First-principles data

- GaTe, free-standing 2D crystal, +0.5% biaxial strain in its plane: DFT (PBEsol) orientationally averaged effective hole mass (harmonic average) 0.321 m0, E(ε) − E(0) 0.222 meV per atom, average in-plane stress (tensile positive) 0.277 N/m
- SnSi5C6 (space group P3m1), +2.25% biaxial strain in the (0001) plane: PBE+D3 orientationally averaged effective hole mass (harmonic average) 0.636 m0
- PbCdSe2 (space group Cm, No. 8): DFT (PBEsol) (remark: doubtful) orientationally averaged effective hole mass (harmonic average) 0.348 m0
- BaAl2TiO6 (space group P4/mmm, No. 123): SCAN orientationally averaged effective hole mass (harmonic average) 1.879 m0